First-principles data

At the PBEsol level, a neutral S vacancy in a sheet of GaS (36-atom cell) shows an ionization energy of 5.9 eV. According to HSE06@PBE, the (10-10) TlKCl2 surface [P-3m1] (7.5 Å film) has an ionization energy of 6.8 eV. At the PBEsol level, the (010) MgSiP2 surface [Pna21] (4.0 Å film) shows an ionization energy of 6.0 eV. At the LDA level, the (100) surface of Cd2SSe [Pmn21] (6.2 Å film) shows an ionization energy of 6.1 eV. According to PBE+D4, the (11-20) In2NAs surface [P3m1] (3.9 Å film) has an ionization energy of 5.1 eV. At the PBE level, the (100) surface of InGaTe5 [I-4] (11.9 Å film) shows an ionization energy of 4.8 eV. At the PBE0@PBE level, the (11-20) LiBC surface [P63/mmc] (5.5 Å film) shows an ionization energy of 4.8 eV. According to PBEsol, the (11-20) surface of 2H-SiC [P63mc] (9.2 Å film, hydrogen-capped) has an ionization energy of 5.1 eV. According to r2SCAN+D3(BJ)-ATM, the (100) Ga2InAs3 surface [Imm2] (4.1 Å film) has an ionization energy of 5.4 eV. According to LDA, a 2D sheet of 1T-SnSe2 (1 layer) has an ionization energy of 6.2 eV. At the HSE06 level, a 2D sheet of Bi3SbSeTe5 [Cm] (2 layers) (remark: doubtful) shows an ionization energy of 5.1 eV. At the PBE level, a 2D sheet of alpha-MoO3 (2 layers) shows an ionization energy of 8.4 eV. Measurements on MoO3 (Pnma) find an ionisation energy of 9.5 eV. At the WC level, the (11-20) AgBaAs surface [P63/mmc] (11.4 Å film) shows an ionization energy of 3.2 eV. At the r2SCAN level, the (100) surface of TlSe-type TlInS2 [I4/mcm] (7.7 Å film) shows an ionization energy of 6.3 eV. At the LDA level, a sheet of In3GaSe3S [Cm] (1 layer) shows an ionization energy of 6.2 eV. According to HSE06, the (11-20) surface of InScO3 [P3m1] (10.1 Å film) has an ionization energy of 5.3 eV. According to LDA, the (001) surface of HfO2 [Pbca] (10.2 Å film) has an ionization energy of 7.6 eV. According to r2SCAN, the (010) surface of AlTaO4 [Pbcn] (16.9 Å film) has an ionization energy of 7.4 eV. At the PBEsol level, the (110) Ge2N2O surface [Cmc21] (14.8 Å film) shows an ionization energy of 6.6 eV. At the PBE level, the (001) TcAgO4 surface [I41/a] (8.3 Å film) shows an ionization energy of 6.9 eV. At the LDA level, the (11-20) Zn3Cd2S3Se2 surface [R3m] (4.0 Å film) shows an ionization energy of 6.1 eV. At the HSE06@PBE level, a sheet of LiSbO2 [P4mm] (2 layers) (remark: doubtful) shows an ionization energy of 5.6 eV. At the PBEsol level, the (100) B3NP2 surface [Imm2] (7.5 Å film) shows an ionization energy of 5.6 eV. According to r2SCAN, the (11-20) Ga2NAs surface [P3m1] (5.4 Å film) has an ionization energy of 5.3 eV. According to WC, a 2D sheet of ZrHf2S3Se3 (remark: doubtful) has an ionization energy of 5.8 eV. At the HSE06@PBE level, the (010) CdCaS2O8 surface [Amm2] (10.4 Å film) shows an ionization energy of 8.9 eV. According to PBEsol, the (11-20) Al2InYN4 surface [R3m] (7.8 Å film) has an ionization energy of 4.0 eV. At the TPSS level, a sheet of WMoS3O (remark: doubtful) shows an ionization energy of 5.9 eV. According to r2SCAN+rVV10, a 2D sheet of Sn2MgGeO4 [Pm] (1 layer) (remark: doubtful) has an ionization energy of 4.8 eV. According to PBE+D3(BJ), the (10-10) wurtzite CdSe surface (3.7 Å film) has an ionization energy of 5.6 eV. In the lab, CdSe (P63mc) shows an ionisation energy of 6.65 eV. According to PBE+D3(BJ), the (010) Al3PAsSb surface [Imm2] (4.1 Å film) has an ionization energy of 5.1 eV. At the PBE+D3+SOC level, a sheet of TlGaSeTe [P63mc] (1 layer) (remark: doubtful) shows an ionization energy of 4.6 eV.